amorphous InGaZnO4 (a-InGaZnO4), O atom (bonded to 1 Ga and 2 Zn; 2.55 Å from the defect) at interstitial H (charge -1; as H on metal; nearest metals Zn at 1.7 Å, Zn at 1.7 Å, Zn at 2.6 Å, Zn at 2.8 Å and Zn at 3.3 Å)
functional: r2SCAN
remark: such values missed their lab check; a learned potential made the glass; usually not the lowest form at this charge; includes a lasting rearrangement of the glass
C_Q(¹⁷O): 5.87 MHz
asymmetry parameter of the nuclear quadrupole interaction: 0.62